Computed values

compound, symmetry, case, theory, remark, mean electron mass [m_e]
BaAl₂Hf₂O₈, P-3, lattice parameters set to BaAl₂Ti₂O₈ values, LAK, -, 0.51
Sr₂Ca₄SeTe₅, C2/m, +2% uniaxial strain parallel to [010], LDA, doubtful, 0.34
ordered Mg₀.₅Zn₀.₂₅Hg₀.₂₅S₀.₂₅Se₀.₇₅, Pm, 1 GPa, r2SCAN, -, 0.14
Be2Mg3Se2Te3, R3m, -, r2SCAN, -, 0.25
C₄H₁₁NO₂Te, Pmn2₁, -, r²SCAN+rVV10, -, 0.97
ordered CoSbSe₀.₂₅S₀.₇₅, R3, lattice parameters set to Ir₄Sb₄SeS₃ values, HSE06, -, 4.81
SiGe3N4O2, P1, +4.5% biaxial strain in the (001) plane, r²SCAN+rVV10, -, 0.34
Sc₂Se₂Te, Immm, -, SCAN+rVV10, -, 0.54